According to transition-state theory with Eckart tunneling on PBE0-D3(BJ)//ωB97X-D3(BJ), the gas-phase protolysis MoCp2Cl2 + HCOOH → Mo(HCOO)CpCl2 + CpH (remark: the same calculation in ωB97M-V missed its lab check on rates; needs a change of spin, so may be far slower; another path, which needs no crossing of spins, may set the rate) has a log10 of the high-pressure-limit rate constant (cm³ molecule⁻¹ s⁻¹) for the triplet pathway at 100 °C of -28.5, a log10 of the high-pressure-limit rate constant (cm³ molecule⁻¹ s⁻¹) for the triplet pathway at 200 °C of -25.6, a log10 of the high-pressure-limit rate constant (cm³ molecule⁻¹ s⁻¹) for the triplet pathway at 300 °C of -23.7 and a log10 of the high-pressure-limit rate constant (cm³ molecule⁻¹ s⁻¹) for the triplet pathway at 400 °C of -22.2.
According to DFT (r2SCAN), Ge_Ga at the As-core Lomer edge dislocation in GaAs (gallium monoarsenide) in F-43m (Burgers vector 1/2⟨110⟩, line along ⟨110⟩, glide plane (001), core structure: 5/7 ring, one defect per 16.0 Å of line) (remark: this method missed its lab check in Si; includes the potential of a charged line, which depends on the cell; the crystal between the cell's cores is strongly sheared) has a segregation energy to the dislocation with EF at VBM + 0.24 eV, sign chosen so that positive means attraction of 0.03 eV and a segregation energy to the dislocation with EF at VBM + 0.37 eV, sign chosen so that positive means attraction of 0.03 eV.
According to ωB97M-V//ωB97X-D3(BJ), the protonolysis reaction HfH3I(g) + H2(g) → HfH4(g) + HI(g) (remark: this method missed its lab check on transition metals' reaction enthalpies) has a ΔH of reaction at 298 K of 185.8 kJ mol⁻¹, a free enthalpy of reaction ΔrG at 100 °C and 1 bar of 182.6 kJ mol⁻¹, a free enthalpy of reaction ΔrG at 200 °C and 1 bar of 182.1 kJ mol⁻¹, a free enthalpy of reaction ΔrG at 300 °C and 1 bar of 181.7 kJ mol⁻¹ and a free enthalpy of reaction ΔrG at 400 °C and 1 bar of 181.5 kJ mol⁻¹.
At the DFT (r2SCAN) level, an O atom (bonded to 1 In and 2 Ga; 3.17 Å from the defect) at interstitial H (charge -1; as a hydroxyl; nearest metals Ga at 2.5 Å, Ga at 2.6 Å, In at 2.9 Å, In at 3.1 Å and Ga at 3.3 Å) in amorphous In-Ga oxide (In:Ga = 1:2) (remark: not checked against measurements; a learned potential made the glass; it may ionize in a larger cell; metals trap two of the electrons, and in HSE06 such forms are almost never as stable as charge +1; without the cell's charged background, about 0.2 eV higher per unit of positive charge; with the core hole its sign may differ) shows an initial-state O 1s binding energy relative to the average for oxygen in the defect-free film of -0.10 eV and an O 1s binding energy shift in the initial-state approximation, relative to the same atom without the defect of -0.13 eV.
At the optB86b-vdW on r2SCAN geometries level, germanium substituting for tungsten (Ge_{W}) in WC (tungsten monocarbide) in P-6m2 (chemical potentials bounded by the elemental phases or spontaneous vacancy formation, competing compounds not considered) (remark: not checked against measurements) shows a defect formation energy of dissolved Ge, W-rich chemical potentials, bulk Ge reference of 5.47 eV and a defect formation energy of dissolved Ge, C-rich chemical potentials, bulk Ge reference of 4.98 eV.
According to r2SCAN on r2SCAN+rVV10 geometries, a freestanding (101)-oriented tetragonal HfO2 (P42/nmc) thin film with a thickness of 6 cation layers (indexed on a 3.6 × 3.6 × 5.2 Å cell, with 2 H2O taken up on each face, doped with 1 La for Hf and 1 interstitial H per 45 Å² cell, dopants in the second cation layer at the face with the lower vacuum level before doping) (remark: not checked against measurements; the doped film is only metastable) has a solution energy relative to hexagonal La2O3, H2O and monoclinic HfO2 of -0.355 eV per La.
At the DFT (LDA) level, HfO2 + 6.25 at.% Ti (cation basis), orthorhombic Pbca, antipolar (in-plane lattice fixed to the polar phase's (001) plane at +1% biaxial strain, most stable orientation of this phase, one Hf30Ti2O64 special quasirandom structure) (remark: not checked against measurements) shows an energy above the polar Pca2_1 film of -19.9 meV per formula unit.
At the PBE0-D3(BJ)//ωB97X-D3(BJ) level, the reactant complex of the gas-phase protolysis MoOCl4 + CH3C(O)OH → MoO(CH3C(O)O)Cl3 + HCl (singlet) (remark: not checked against measurements) shows a ΔH_298 with respect to the isolated reactants of -67.0 kJ mol⁻¹.
According to hybrid DFT (HSE06), hafnium substituting for silicon paired with carbon substituting for silicon (Hf_{Si}–C_{Si}) in low quartz (silicon(IV) oxide) (ground-state configuration in each charge state) (remark: not checked against measurements) has a lowest eigenvalue of the elastic dipole tensor in charge state 0 (positive for lattice expansion) of -7.4 eV, a P2 (q = 0), elastic dipole tensor eigenvalue with P1 ≤ P2 ≤ P3 (positive for expansion) of -2.2 eV and a highest principal component of the elastic dipole tensor, P_max (charge state 0, positive for expansion of the host) of 5.9 eV.
According to HSE06 on r2SCAN geometries, a Ga atom (bonded to 4 O; 3.82 Å from the defect) at an O vacancy holding one H (charge +1; as H on metal; the missing O was bonded to 1 Ga and 3 Zn; nearest metals Zn at 1.9 Å, Ga at 2.0 Å, Zn at 2.0 Å, Zn at 2.4 Å and Zn at 3.1 Å) in non-crystalline Ga-Zn oxide of metal composition Ga:Zn = 1:5 (remark: such values missed their lab check; a learned potential made the glass) has a C_Q(⁷¹Ga) of 19.4 MHz.
At the HISS level, chlorine substituting for carbon paired with beryllium substituting for silicon (Cl_{C}–Be_{Si}) in 4H-carborundum in P6_3mc (C on h and Si on k, m = 0 μB at charge +1, m = 1 μB at charge 0, q = +1 in a metastable configuration) (remark: such values missed their lab check) shows a vertical PL energy, conduction band electron captured by the defect at q = +1 of 0.19 eV, a vertical photoionisation energy for electron release from charge state 0 of 1.57 eV, a vertical emission energy for radiative hole capture at charge state 0 of 2.11 eV and a vertical hole photoionization energy of the defect in charge state +1 of 3.49 eV.
According to transition-state theory on RPBE with r2SCAN+rVV10's prefactor, a single Ni adatom at a close-packed step of Ir(100) (remark: the same calculation in r2SCAN+rVV10 missed its lab check on barriers; functionals disagree on its spin) has a jump rate per path over the step edge to the lower terrace at 25 °C of 0.00015 s⁻¹, a jump rate per path over the step edge to the lower terrace at 100 °C of 0.30 s⁻¹, a jump rate per path over the step edge to the lower terrace at 250 °C of 1800 s⁻¹ and a jump rate per path over the step edge to the lower terrace at 400 °C of 220000 s⁻¹.
At the ωB97M-V/SMD//B3LYP-D4 level, attack by H2F3⁻(aq) on the SiON model cluster Si(OSiH3)3-NHSiH3 with rupture of the Si–N bond (3 extra explicit H2O, [etchant] = 1 M, associative pathway) (remark: this method missed its lab check; the change with temperature is unreliable; ωB97M-V's Si-N barriers are far below those from measured etch rates) shows a Gibbs free energy barrier at 80 °C (largest rise from the reactants or any preceding minimum) of 63.4 kJ mol⁻¹ and a log₁₀(k_TST/s⁻¹) per bond (80 °C, [etchant] = 1 M) of 3.5.
At the hybrid DFT (HSE06) level, gold substituting for lead (Au_{Pb}) in galena (lead monosulfide) (remark: this method missed its lab check) shows a highest stable charge state of 0.00 e and a q_min (lowest stable charge state) of -1 e.
At the DFT (LDA) level, (Ca, Zr)-codoped w-AlN with Ca on 8.33% and Zr on 8.33% of cation sites ((0001) epitaxial film, -1% biaxial strain, alloy modeled by one Al40Ca4Zr4N48 SQS, polarization reversal of 48 formula units along the lowest path found without constraints) (remark: not checked against measurements) shows an activation barrier for ferroelectric switching of 74.6 meV per formula unit.
At the hybrid DFT (HSE06) level, interstitial Ir in beta-Si3N4 in P63/m (charge -2, spin 1/2, about C3h symmetry, nucleus: N with 3 Si at 1.73 to 1.79 Å, 2.57 Å from the atom with the most spin, mean of 3 alike) (remark: this charge is never the stable one) shows a ¹⁴N principal hyperfine coupling constant (smallest in magnitude) of 7.93 MHz, an intermediate-magnitude principal value of the ¹⁴N hyperfine tensor of 8.11 MHz, a ¹⁴N HFC tensor principal value of greatest magnitude of 19.1 MHz and a core polarisation term of the ¹⁴N isotropic HFCC of -3.59 MHz.